- C dangling bond (backed by three Si) with added OH near the interface of Al2O3 on 4H-SiC(0001), 4H-SiC(000$\bar{1}$) C-face/Al$_{2}$O$_{3}$, interface no. 2, 1.0 Å on the semiconductor side: TASK (remark: one site in one model; shallow levels aren't counted; a lower structure may be missing; includes a wider rearrangement of the stack; involves a charge that breaks a bond of the interface's own; the carrier is trapped on other atoms nearby; its depth differs with its charge) stable charge with the Fermi level at the VBM of 4H-SiC 0.00 e, stable charge with the Fermi level at the CBM of 4H-SiC -2 e
- polar-face SiO$_{2}$/4H-SiC structure with one Si atom near the interface replaced by V, C-coordinated site (CN = 4) in 4H-SiC, d = 1.3 Å from interface 2, (000$\bar{1}$) C face in contact with SiO$_{2}$: TASK (remark: one site in one model; shallow levels aren't counted; includes a wider rearrangement of the stack) stable charge with the Fermi level at the VBM of 4H-SiC 1 e, stable charge with the Fermi level at the CBM of 4H-SiC -2 e